First-principles data

According to r2SCAN+rVV10, the reaction Ru(acac)2(CO)2 → Ru(acac)2(CO)* + CO* (Ru(acac)2(CO)2 = bis(acetylacetonato)dicarbonylruthenium) at a full inhibitor layer of acetylacetone (enol) (bound by Hacac → C5H7O2* + ½ H2; 2.5 per nm²) on pristine Ru(0001) (1.57 nm² cell) (remark: not checked against measurements; other bonds change too) has a ΔE_rxn (separated reactants → adsorbed products) of 0.17 eV.
According to transition-state theory on rev-vdW-DF2//r2SCAN+rVV10, the reaction [C6H5O3P]H* + MoO2Cl2 → [C6H5O3P]MoO2Cl* + HCl at a full inhibitor layer of phenylphosphonic acid (bound by PhPO3H2 + OH* → PC6H6O3* + H2O; 3.4 per nm²), less one molecule per cell, on amorphous SiO2 with 4.1 OH/nm² (1.45 nm² cell, gas at 10 Pa) (remark: not checked against measurements; a chelated product may be lower; one patch of a glass that a learned potential made; the slab has a lower form; with estimated vibrations) has a log10 of the back-reaction rate constant in s⁻¹ at 400 °C of 11.4.
According to transition-state theory on r2SCAN+rVV10, tetrakis(dimethylamido)hafnium adsorbed on a full inhibitor layer of (dimethylamino)trimethylsilane (bound by SiMe3(NMe2) → SiC3H9* + C2H6N*; 1.2 per nm²), less one molecule per cell, on W(110) + (2×1)-O(3-fold hollow) at θ = 1/2 (1.70 nm² cell) (remark: not checked against measurements; with estimated vibrations) has an Arrhenius E_des for intact molecular desorption at 250 °C of 2.81 eV, a log10 of the pre-exponential for desorption of the adsorbed molecule without reaction, in s⁻¹, at 250 °C of 24.1, a log10(k_des/s⁻¹) for molecular desorption at 150 °C of -9.4, a log10(k_des/s⁻¹) for molecular desorption at 250 °C of -3.0 and a log10(k_des/s⁻¹) for molecular desorption at 350 °C of 1.4.
At the RPBE//r2SCAN+rVV10 level, (2,4-dimethylpentadienyl)(ethylcyclopentadienyl)ruthenium adsorbed on bare TiSi2 (C54) (001) (1.57 nm² cell) (remark: not checked against measurements; the adsorbed molecule has a nearly broken bond; the slab has a lower form) shows an adsorption energy for molecular (undissociated) adsorption, negative if favourable of -0.26 eV.
At the optB88-vdW//r2SCAN+rVV10 level, the reaction O-H* + HfCl4 → O-HfCl3* + HCl at a full inhibitor layer of phenylphosphonic acid (bound by PhPO3H2 + OH* → PC6H5O3* + H* + H2O; 3.3 per nm²), less one molecule per cell, on amorphous HfO2 with 6.7 OH per nm² (1.19 nm² cell) (remark: not checked against measurements; one patch of a glass that a learned potential made) shows an overall reaction energy, separated reactants to separated products of -0.68 eV.
At the r2SCAN+rVV10 level, the reaction Ru(EtCp)(dmpd) → C14H19Ru* + H* (by C-H scission; Ru(EtCp)(dmpd) = (2,4-dimethylpentadienyl)(ethylcyclopentadienyl)ruthenium) at a full inhibitor layer of acetylacetone (enol) (bound by Hacac → C5H7O2* + ½ H2; 2.7 per nm²) on pristine Cu(111) (1.48 nm² cell) (remark: not checked against measurements; an unconfirmed saddle; the inhibitors move aside, over an unknown barrier) shows an ETS − E(separated reactants) of 1.50 eV, an activation barrier from the adsorbed state of 2.22 eV and a change in transition-state energy due to the inhibitor (inhibited − uninhibited, most favorable site on each) of 1.57 eV.
At the transition-state theory on optB88-vdW//r2SCAN+rVV10 level, the reaction Zr(NMe2)4 → C8H23N4Zr* + H* (by C-H scission; Zr(NMe2)4 = tetrakis(dimethylamido)zirconium) on non-crystalline RuO2 skin on Ru(0001) carrying 3.8 OH groups per nm² (native oxide of ruthenium, modelled) (1.57 nm² cell, gas at 10 Pa) (remark: r2SCAN+rVV10 missed its lab check on sticking probabilities; includes a change of the surface's moments; includes a rearrangement of the surface; its electronic state is in doubt; one patch of a glass that a learned potential made; with estimated vibrations) shows a common logarithm of the forward reaction rate coefficient (per second, from the adsorbed state) at 250 °C of -1.0.
At the transition-state theory on optB88-vdW//r2SCAN+rVV10 level, the reaction MoF6 → MoF4* + F* + F* at a full inhibitor layer of acetylacetone (enol) (bound by Hacac → C5H7O2* + ½ H2; 3.3 per nm²) on pristine Mo(110) (1.54 nm² cell, gas at 10 Pa) (remark: not checked against measurements; each molecule is taken to wait as the bound ion; the adsorbed precursor is ionized, so this holds only at about one per cell; the inhibitors move aside, over an unknown barrier; the product can fall back, so it assumes a further step that takes 1 s; with estimated vibrations) shows a log10(net TOF / s⁻¹) at 250 °C, without competing reactions of -6.5, a log10(net TOF / s⁻¹) at 400 °C, without competing reactions of -5.8 and a log10(net TOF / s⁻¹) at 550 °C, without competing reactions of -6.8.
At the r2SCAN+rVV10 level, the reaction Si2Cl6 → Si(SiCl3)Cl2* + Cl* at a full inhibitor layer of butanethiol (bound by BuSH → C4H9S* + ½ H2; 5.6 per nm²), less one molecule per cell, on bare TiN(100) (1.78 nm² cell) (remark: not checked against measurements; from a constrained structure, not a true saddle; the inhibitors move aside, over an unknown barrier; the reference layer relaxed to a lower form; the top may be a constrained point on the way into the layer) shows an ETS − E(separated reactants) of 0.94 eV and a change in transition-state energy due to the inhibitor (inhibited − uninhibited, most favorable site on each) of 3.88 eV.
At the rev-vdW-DF2//r2SCAN+rVV10 level, the reaction [C4H10O3P]* + Ru(tmm)(CO)3 → [C4H10O3P]Ru(tmm)(CO)2* + CO (Ru(tmm)(CO)3 = tricarbonyl(trimethylenemethane)ruthenium) at a full inhibitor layer of butylphosphonic acid (bound by BuPO3H2 → PC4H10O3* + H*; 2.8 per nm²) on (0001) surface of wurtzite CoO bearing 5.7 bridging OH groups per square nanometre, representing cobalt native oxide (1.40 nm² cell) (remark: not checked against measurements; an unconfirmed saddle; this method nearly closes the oxide's gap) shows an ETS − E(separated reactants) of 1.33 eV and an activation barrier from the adsorbed state of 1.85 eV.
According to optB88-vdW//r2SCAN+rVV10, (cyclopentadienyl)tris(dimethylamido)hafnium adsorbed on 4H-SiC(0001) surface with each outermost Si atom capped by a single H (0.98 nm² cell) (remark: not checked against measurements; on the hexagonally stacked one of this polytype's two terraces) has an adsorption energy for molecular (undissociated) adsorption, negative if favourable of -0.83 eV.
According to transition-state theory on rev-vdW-DF2//r2SCAN+rVV10, the reaction O-H* + Ru(cymene)(chd) → O-Ru(chd)(cymene·H)* (Ru(cymene)(chd) = (1,3-cyclohexadiene)(p-cymene)ruthenium) on amorphous MoO3 with 4.1 OH per nm² (a model of molybdenum's native oxide) (1.46 nm² cell, gas at 10 Pa) (remark: this method missed its lab check on sticking probabilities; a lower path may exist; a spin crossing wasn't calculated; a structure isn't fully relaxed; its electronic state is in doubt; one patch of a glass that a learned potential made; the product can fall back, so it assumes a further step that takes 1 s; with estimated vibrations) has a log10(net TOF / s⁻¹) at 150 °C, without competing reactions of -10.3, a log10(net TOF / s⁻¹) at 250 °C, without competing reactions of -9.5, a log10(net TOF / s⁻¹) at 350 °C, without competing reactions of -10.4 and a log10(net TOF / s⁻¹) at 450 °C, without competing reactions of -11.1.